Calculated properties

With HSE06 (33% exact exchange in cubic BN) defect energies in mass action, we obtain for c-BN:Be ([Be] = 10^18.78 cm⁻³, growth temperature 1700 °C, anion share 1) a log10 of the hole concentration in cm⁻³ of 17.48, a log₁₀(compensating charge density/cm⁻³) of 13.82 and a supersaturation of the dopant of 0.0869 eV.
With r2SCAN+rVV10, we obtain for BaCu (R-3m) an E_form of -0.02 eV per atom.
Calculations on InSe: monolayer InSe with 3 O and 1 Se added, structure 4066db with PBEsol yield a relative energy (starting structure = 0) of -5.93 eV.
With HSE06, we obtain for delafossite CuInO2 a calculated bandgap of 1.72 eV.
With r2SCAN+rVV10, we obtain for the (11-20) surface of Pb(OH)2 (P-3m1) (remark: perhaps lowered by a distortion) a surface energy per unit area of 0.11 J m⁻².
Calculations on the (001) La2SnSb3 surface (P-4m2) with r2SCAN+rVV10 yield a surface energy per unit area of 0.62 J m⁻².
Calculations on SiC: 4H-SiC with 2 C added, structure 763a81 with PBEsol yield a relative energy (starting structure = 0) of 0.17 eV.
Calculations on O3-NaScO2 with QSGW with the vertex yield an Eg (QSGW with vertex corrections) of 7.45 eV and a minimum vertical gap Eg,dir at the vertex-corrected QSGW level of 8.14 eV.